First-principles data

We ran DFT (PBEsol) on antisite disorder in RuAl [Pm-3m] (long-range order parameter 0.75, where 1 is ordered and 0 random, begun with parallel moments) and found that its typical nearest-neighbour Al–Al separation is 2.70 Å, its typical shortest Al–Ru distance for each Al atom is 2.53 Å and its typical nearest-neighbour Ru–Ru separation is 2.64 Å.
When a-Zr3Al (structure obtained by quenching the liquid) is calculated with DFT (PBEsol) (remark: a learned potential made the glass), the typical nearest Al–Al distance is 2.72 Å, the typical d(Al–nearest Zr) is 2.81 Å and the typical nearest Zr–Zr distance is 2.91 Å.